{"formula": "gas-phase dissociative ionization e⁻ + MgCl(NEtMe) → Mg(NEtMe) + Cl⁺ + 2 e⁻", "xc": "B2GP-PLYP-D3(BJ)//ωB97X-D3(BJ)", "remark": "not checked against measurements", "0 K thermochemical threshold energy [eV]": 17.70}
{"formula": "the gas-phase ion-pair formation e⁻ + Pd(OH)(dmap) → Pd(dmap)⁺ + OH⁻ + e⁻", "case": "dmap: 1-dimethylamino-2-propoxo", "xc": "PBE0-D3(BJ)//ωB97X-D3(BJ)", "remark": "not checked against measurements", "0 K thermochemical threshold energy [eV]": 7.97}
{"formula": "e⁻ + ZrCl₃(hmds) → ZrCl₃ + hmds⁻ (gas-phase DEA)", "case": "hmds: bis(trimethylsilyl)amido", "xc": "B2GP-PLYP-D3(BJ)//ωB97X-D3(BJ)", "remark": "not checked against measurements", "0 K thermochemical threshold energy [eV]": 2.31}
{"formula": "gas-phase ion-pair formation e⁻ + Fe(dmbd)(CO)3 → Fe(dmbd)(CO)2⁻ + CO⁺ + e⁻", "case": "dmbd: 2,3-dimethylbutadiene", "xc": "r²SCAN-D4//ωB97X-D3(BJ)", "remark": "not checked against measurements; the double hybrid and the other functionals disagree", "0 K thermochemical threshold energy [eV]": 14.20}
{"formula": "the gas-phase dissociative electron attachment e⁻ + NbF4(OtBu) → NbF4 + OtBu⁻", "xc": "r²SCAN-D4//ωB97X-D3(BJ)", "remark": "not checked against measurements", "0 K thermochemical threshold energy [eV]": 2.43}
{"formula": "gas-phase dissociative ionization e⁻ + AlCl2(hmds) → AlCl(hmds)⁺ (rearranged) + Cl + 2 e⁻", "case": "hmds: bis(trimethylsilyl)amido", "xc": "r²SCAN-D4//ωB97X-D3(BJ)", "remark": "not checked against measurements", "0 K thermochemical threshold energy [eV]": 11.01}
{"formula": "gas-phase dissociative ionization Sc(tBu)Cl₂ + e⁻ → ScCl₂⁺ + tBu + 2 e⁻", "xc": "PBE0-D3(BJ)//ωB97X-D3(BJ)", "remark": "not checked against measurements", "0 K thermochemical threshold energy [eV]": 9.63}
{"formula": "gas-phase dissociative ionization e⁻ + Hf(EtCp)(NMe2)3 → Hf(EtCp)(NMe2)2 + NMe2⁺ (rearranged) + 2 e⁻", "xc": "B2GP-PLYP-D3(BJ)//ωB97X-D3(BJ)", "remark": "not checked against measurements", "0 K thermochemical threshold energy [eV]": 9.70}
{"formula": "gas-phase ion-pair formation e⁻ + ScCl3(NHMe2) → ScCl2(NHMe2)⁺ + Cl⁻ + e⁻", "xc": "CCSD(T)//ωB97X-D3(BJ)", "remark": "not checked against measurements", "0 K thermochemical threshold energy [eV]": 7.89}
{"formula": "the gas-phase ion-pair formation e⁻ + Mn(OH)(hfac) → Mn(hfac)⁺ + OH⁻ + e⁻", "case": "hfac: hexafluoroacetylacetonato", "xc": "r²SCAN-D4//ωB97X-D3(BJ)", "remark": "not checked against measurements", "0 K thermochemical threshold energy [eV]": 9.79}
{"formula": "gas-phase dissociative ionization GaH₂(hmds) + e⁻ → GaH₂ + hmds⁺ (rearranged) + 2 e⁻", "case": "hmds: bis(trimethylsilyl)amido", "xc": "B2GP-PLYP-D3(BJ)//ωB97X-D3(BJ)", "remark": "not checked against measurements", "0 K thermochemical threshold energy [eV]": 9.81}
{"formula": "gas-phase ion-pair formation e⁻ + Ta(OMe)3 → Ta(OMe)2⁺ + OCH3⁻ + e⁻", "xc": "CCSD(T)//ωB97X-D3(BJ)", "remark": "not checked against measurements; a ground state's spin is unsure", "0 K thermochemical threshold energy [eV]": 9.99}
{"formula": "the gas-phase ion-pair formation e⁻ + SbCl3(NHMe2) → SbCl2(NHMe2)⁺ + Cl⁻ + e⁻", "xc": "r²SCAN-D4//ωB97X-D3(BJ)", "remark": "not checked against measurements", "0 K thermochemical threshold energy [eV]": 6.07}
{"formula": "gas-phase ion-pair formation e⁻ + HfEt(NMe2) → HfEt⁻ + NMe2⁺ (rearranged) + e⁻", "xc": "PBE0-D3(BJ)//ωB97X-D3(BJ)", "remark": "not checked against measurements; the spin-orbit correction may lower a closed shell slightly too much", "0 K thermochemical threshold energy [eV]": 9.60}
{"formula": "gas-phase dissociative electron attachment e⁻ + MnCp(C2H4)(CO)2 → Mn(C2H4)(CO)2⁻ + Cp", "xc": "B2GP-PLYP-D3(BJ)//ωB97X-D3(BJ)", "remark": "not checked against measurements; the double hybrid and the other functionals disagree", "0 K thermochemical threshold energy [eV]": 4.45}
{"formula": "gas-phase dissociative ionization e⁻ + Pt(vtms)(CO)2 → Pt(vtms)(CO) + CO⁺ + 2 e⁻", "case": "vtms: vinyltrimethylsilane", "xc": "r²SCAN-D4//ωB97X-D3(BJ)", "remark": "not checked against measurements", "0 K thermochemical threshold energy [eV]": 15.41}